{"compound": "Na3Sr2SbO6", "space_group": "Fddd", "method": "r2SCAN meta-GGA", "magnetic moment per atom [μB/atom]": 0.00}
{"compound": "TaBSe", "space_group": "R-3m", "method": "r²SCAN+D4", "magnetic moment per atom [μB/atom]": 0.00}
{"compound": "BaTa2Nb2O6", "space_group": "P4/mmm", "method": "r2SCAN meta-GGA", "magnetic moment per atom [μB/atom]": 0.00}
{"compound": "Sc3Co7B2", "space_group": "R-3m", "method": "r2SCAN meta-GGA", "magnetic moment per atom [μB/atom]": 0.00}
{"compound": "Ba16Ag8Sc7GaO32", "space_group": "I4/mmm", "method": "r2SCAN meta-GGA", "magnetic moment per atom [μB/atom]": 0.00}
{"compound": "Nd3Ni6Ga2", "space_group": "Im-3m", "method": "r2SCAN meta-GGA", "remark": "4f moments left out", "magnetic moment per atom [μB/atom]": 0.00}
{"compound": "Pb5Zr2Ti3O15", "space_group": "Cm", "method": "r2SCAN meta-GGA", "magnetic moment per atom [μB/atom]": 0.00}
{"compound": "Sc5SiTe4", "space_group": "I4/m", "method": "r²SCAN+rVV10", "remark": "the magnetic order is undecided", "magnetic moment per atom [μB/atom]": 0.07}